DFT results

Ga3P2As (11-20) surface in P3m1, trigonal, 7.7 Å thick
functional: PET-MAD-S 1.6 (machine-learned potential)
surface formation energy: 0.78 J m⁻²

Na2Au2TeSe in Amm2, (010) surface, 9.3 Å film
functional: MACE-MPA-0 (machine-learned potential)
remark: doubtful
surface formation energy: 0.11 J m⁻²